First-principles data

At the SOGGA level, a neutral Mg antisite on the Sc site in SrMg2ScAu4 [R-3m] (supercell size: 32 atoms) shows an electronic DOS in a window of about ±0.4 eV centered on the Fermi energy of 0.490 states/eV per atom.